- orthorhombic In4Se3(010) with a tetragonal BaWO4(001) overlayer: r2SCAN+rVV10 work of separation 0.258 J m-2, shortest distance across the interface 2.55 Å, interface dipole -0.288 eV
- C2/m Ni3Sn4(100) on P4/nmm ThOS(001), fit 2: r2SCAN+rVV10 shortest distance across the interface 2.10 Å, interface dipole -0.627 eV
- Rh3Si4 in Pnma: r2SCAN cell volume per atom 14.2 Å3/atom
- P63mc PbI2(0001) [4H polytype] on R-3m RbSmS2(10-14): r2SCAN+rVV10 work of separation 0.227 J m-2, shortest distance across the interface 3.53 Å, interface dipole -0.000356 eV
- hexagonal Na3P(0001) with a cubic LaMg2(111) overlayer: r2SCAN+rVV10 (remark: this method failed a lab check: work of separation) work of separation 0.732 J m-2
- tetragonal PbTiO3(100) with a cubic Li2Se(110) overlayer: r2SCAN+rVV10 work of separation 0.985 J m-2, shortest distance across the interface 2.07 Å, interface dipole 0.899 eV
- Fm-3m Au(111) on P-3m1 MgCl2(0001): r2SCAN+rVV10 with HSE06 band edges (remark: this method failed a lab check: a barrier's change between two metals on one substrate) barrier height Φ_Bn 2.62 eV, barrier height Φ_Bp 4.39 eV
- InAs/In0.4375Al0.375Ga0.1875As on InP(001): HSE06 + SOC conduction band step from InAs to In0.4375Al0.375Ga0.1875As 0.558 eV, valence band step from In0.4375Al0.375Ga0.1875As to InAs 0.323 eV, calculated bandgap of InAs 0.319 eV, calculated bandgap of In0.4375Al0.375Ga0.1875As 1.20 eV
- Ge/Ga0.5625In0.4375P, pseudomorphic on Zn0.5625Cd0.4375S(110): HSE06 + SOC valence band step from Ga0.5625In0.4375P to Ge 1.04 eV, calculated bandgap of Ge 0.633 eV, calculated bandgap of Ga0.5625In0.4375P 2.04 eV
- trigonal Li2ZrF6(10-10) on cubic RuSi(100): r2SCAN+rVV10 with HSE06 band edges valence band step from RuSi to Li2ZrF6 -6.40 eV, conduction band step from RuSi to Li2ZrF6 1.89 eV
- Ba4O3 in R-3m: r2SCAN weight gain in the first step of nickel uptake 14.7 %
- tetragonal CdSnAs2(110) with a rhombohedral AlF3(10-14) overlayer, lattice match 2: r2SCAN+rVV10 work of separation 0.560 J m-2, shortest distance across the interface 2.23 Å, interface dipole 2.27 eV
- ML WSSe (S side down) contacted by Cu(111): r2SCAN+rVV10 with HSE06 band edges (remark: this method failed a lab check: a barrier's change between two contacts, against spectra) barrier height Φ_Bn 0.401 eV, barrier height Φ_Bp 1.53 eV
- monoclinic Ca3WO6(10-1) on cubic InSb(110): r2SCAN+rVV10 with HSE06 band edges valence band step from InSb to Ca3WO6 -3.61 eV, conduction band step from InSb to Ca3WO6 0.916 eV
- cubic BaSnO3(100) with a tetragonal CaHBr(001) overlayer: r2SCAN+rVV10 work of separation 0.301 J m-2, shortest distance across the interface 3.08 Å, interface dipole -0.213 eV
- hexagonal WSe2(0001) with a hexagonal AgCoO2(0001) overlayer: r2SCAN+rVV10 work of separation 0.916 J m-2, shortest distance across the interface 2.43 Å, interface dipole -0.0178 eV